formula & space group & case & theory & remark & electron affinity χ [eV] & measured \\
\hline
NaSrP & P-62m & (10-10) surface, 13.3 Å film & PBE & - & 2.11 & - \\
InGaSeTe & R3m & sheet, 1 layer & PBE+D3(BJ) & doubtful & 3.71 & - \\
W$_{2}$MoS$_{3}$Se$_{3}$ & - & Br substituting for S (site 2 of 3) in a sheet, sublattice concentration 1/9 & PBEsol & - & 3.88 & - \\
ordered Sc$_{0.5}$Al$_{0.5}$N(11$\bar{2}$0) slab & R$\bar{3}$m, no. 166 & 9.2 Å thick & PBE & - & 2.81 & - \\
CaCl2 & R-3m & sheet, 5 layers & rev-vdW-DF2 & - & 2.79 & - \\
sphalerite-type cadmium(II) selenide(110) slab & - & 11.0 Å thick & HSEsol & - & 4.33 & CdSe (wurtzite, P63mc): electron affinity = 4.95 eV (300 K) \\
TiSiC$_{2}$(11$\bar{2}$0) slab & P3m1, no. 156 & 8.0 Å thick & PBE & - & 3.62 & - \\
ordered AlAs$_{0.5}$P$_{0.5}$(010) slab & Pmc2$_{1}$, no. 26 & 13.6 Å thick & PBEsol & - & 4.09 & - \\
CdHgSTe(11$\bar{2}$0) slab & R3m, no. 160 & 8.7 Å thick & HSE06 & - & 4.14 & - \\
BN & P-6m2 & sheet, 3 layers & HSE06 & - & 0.79 & BN (cubic, F-43m): electron affinity = -0.3 eV \\
Ga$_{2}$AlAs$_{3}$(11$\bar{2}$0) slab & P3m1, no. 156 & 6.0 Å thick & HSE06@PBE & - & 4.61 & - \\
GaAlS$_{3}$(100) slab & C2/m, no. 12 & 7.6 Å thick & r2SCAN & - & 5.36 & - \\
bismuth oxyselenide(100) slab & I4/mmm, no. 139 & 3.9 Å thick & PBE+D3(BJ) & - & 3.39 & - \\
sodium bismuth disulfide(11$\bar{2}$0) slab & R$\bar{3}$m, no. 166 & 4.1 Å thick & revPBE & - & 2.49 & - \\
ZrSn$_{2}$S$_{6}$ & C2/m, no. 12 & nanosheet, 2 layers thick & PBE+D3(BJ) & - & 5.67 & - \\
LaAgO2 & R-3m & (11-20) surface, 3.8 Å film & PBE+D3 & - & 1.99 & - \\